First-principles data

Crystal, System, Functional, Remark, Result
Cu interstitial near the amorphous HfO2/amorphous InGaZn4O7 interface, "in a-InGaZn4O7, 1.7 Å from interface 2, nearest neighbours 4 O (q = +3) and 3 O + 2 Zn (q = +1)", hybrid DFT (HSE06), one site in one model; the defect moves or rebonds away from this site; its depth differs with its charge, "net spin magnetic moment in charge state +2 1 μ_B; closest-neighbor bond length of the Cu atom, to O, charge state +2 1.890 Å; IAO charge on the copper atom (q = +2) 1.26 e; highest Hirshfeld atomic spin density, on Cu, q = +2 0.72 μ_B"
an O vacancy with added H near the interface of orthorhombic HfO2(100) on amorphous SiO2, 0.3 Å into the orthorhombic HfO2 from interface 1, hybrid DFT (HSE06), one site in one model; the passivant doesn't stay bonded at the defect; its depth differs with its charge, "net spin magnetic moment in charge state +3 0.00 μ_B; closest-neighbor bond length of the H atom, to O, charge state +3 0.965 Å; IAO charge on the hydrogen atom (q = +3) 0.42 e"
"Br/graphene (one Br atom, pristine free-standing sheet)", transition-state structure for through-plane transport, RPBE-D3(0) on r2SCAN+rVV10 geometries, bonds of the sheet break open, magnetic moment from the integrated net spin density 1 μ_B
an O vacancy with added S near the interface of SiO2 on the polar faces of 4H-SiC, "0.9 Å into the amorphous SiO2 from interface 1, the Si face, (0001), of 4H-SiC against SiO2", hybrid DFT (HSE06), one site in one model, "net spin magnetic moment in charge state +1 1 μ_B; closest-neighbor bond length of the S atom, to Si, charge state +1 2.123 Å; IAO charge on the sulfur atom (q = +1) -0.05 e; highest Hirshfeld atomic spin density, on S, q = +1 0.57 μ_B"
"V_Si near the interface of Al2O3 on the 4H polytype of SiC, (0001) face", "Si-face (0001) 4H-SiC/Al2O3 interface 1, 0.8 Å into the 4H-SiC, 3C+1O coordination", hybrid DFT (HSE06), one site in one model; the defect moves or rebonds away from this site, "net spin magnetic moment in charge state +1 1 μ_B; shortest interatomic distance across the vacant site, O-C, for charge state q = +1 1.28 Å; highest Hirshfeld atomic spin density, on Si, q = +1 0.39 μ_B"
O-vacancy defect near the interface between HfO2 and GaAs(110), "5.4 Å into amorphous HfO2 from interface 1, the upper GaAs(110) face against HfO2, site bonded to 3 Hf", hybrid DFT (HSE06), one site in one model, "net spin magnetic moment in charge state 0 0.00 μ_B; shortest distance between Hf atoms on opposite sides of the vacancy, charge state 0 3.19 Å"
oxygen vacancy with incorporated fluorine near the interface between amorphous La2O3 and the amorphous SiO2 beneath it, 1.8 Å from interface 1 on the amorphous La2O3 side, hybrid DFT (HSE06), one site in one model, "net spin magnetic moment in charge state +1 0.00 μ_B; closest-neighbor bond length of the F atom, to La, charge state +1 2.363 Å; IAO charge on the fluorine atom (q = +1) -0.50 e"
"single H atom on free-standing 1H-WSe2 (monolayer), two Se vacancies, one per face, at the shortest possible distance", landing-site geometry, HSE06-D3(BJ) on r2SCAN+rVV10 geometries, -, magnetic moment from the integrated net spin density 1 μ_B; calculated E_LUMO − E_HOMO at Γ (79 sheet atoms per periodic cell) 0.90 eV
Si dangling bond (backed by two Si and one Ge) with N in place of the Si near the interface of SiO2 on Si0.75Ge0.25(110) strained to Si, "within Si0.75Ge0.25, 0.9 Å from interface no. 2", hybrid DFT (HSE06), one site in one model, "net spin magnetic moment in charge state 0 0.00 μ_B; closest-neighbor bond length of the N atom, to Si, charge state 0 1.795 Å; IAO charge on the nitrogen atom (q = 0) -0.98 e"
silicon monovacancy near the interface of Si2N2O with the (001) face of silicon, "Δz = 0.9 Å into Si from interface 1, bonded to 2 N, 2 Si", hybrid DFT (HSE06), one site in one model; the carrier is trapped on other atoms nearby; its rebonding leaves an atom further out short of a bond, "net spin magnetic moment in charge state +1 1 μ_B; shortest interatomic distance across the vacant site, N-Si, for charge state q = +1 1.76 Å; highest Hirshfeld atomic spin density, on Si, q = +1 0.23 μ_B"
Hf atom occupying the N lattice site of a freestanding h-BN single layer, -, hybrid DFT (HSE06), "the same atoms are lower as another defect; such sites, shapes and spins missed their lab check", total magnetic moment (spin only) in charge state +2 1 μ_B; nearest-neighbour Hf–B distance in charge state +2 2.14 Å; net Bader charge of Hf in the +2 charge state 1.52 e; total magnetic moment (spin only) in charge state +1 0.0 μ_B; nearest-neighbour Hf–B distance in charge state +1 2.16 Å; net Bader charge of Hf in the +1 charge state 1.29 e
interstitial H atom near the interface of In0.5Ga0.5P strained in-plane to GaAs(001), "d = 5.3 Å from interface 1 into In0.5Ga0.5P, 1 P bond(s) for q = +1, 1 Ga bond(s) for q = -1", hybrid DFT (HSE06), one site in one model, "net spin magnetic moment in charge state 0 1 μ_B; closest-neighbor bond length of the H atom, to P, charge state 0 1.476 Å; IAO charge on the hydrogen atom (q = 0) -0.03 e; highest Hirshfeld atomic spin density, on In, q = 0 0.26 μ_B"
Sn_i in a-Si:H ([H] = 10 at.%), "charge state q = 0, arithmetic mean over cells", DFT (r2SCAN), a learned potential made the glass, net spin moment at the start of migration 0.0 μ_B; distance between Sn and the closest neighboring atom in the initial configuration for migration 2.61 Å; strain energy of the glass in the initial state of migration 1.63 eV
vacancy on a Se site near the interface of amorphous Al2O3 on monolayer WSe2, "1.5 Å into monolayer WSe2 from interface 2, site bonded to 3 W", HSE06+D3(BJ), one site in one model, "net spin magnetic moment in charge state 0 0.00 μ_B; shortest distance between W atoms on opposite sides of the vacancy, charge state 0 3.07 Å"
N-vacancy defect near the interface between HfO2 and GaN(0001), "d = 3.5 Å from interface 2 into GaN, (000-1) N-face of GaN abutting HfO2, NN: 4 Ga", hybrid DFT (HSE06), one site in one model, "net spin magnetic moment in charge state +3 0.00 μ_B; shortest distance between Ga atoms on opposite sides of the vacancy, charge state +3 3.82 Å"
a regular Si atom (as a self-trapping site) near the interface of SiO2 on Si3N4, "0.8 Å into the amorphous SiO2 from interface 2, at a site bonded to 1 N + 3 O", hybrid DFT (HSE06), one site in one model, net spin magnetic moment in charge state 0 0.00 μ_B